Calculated properties

DFT (r2SCAN) predicts that a (110) film of Ag2RuSc3 (~9 Å thick, indexed on the ordered crystal's axes, outermost Ag replaced by Mg) has a D(E) averaged from about 0.2 eV below to about 0.2 eV above EF of 0.925 states/eV per atom.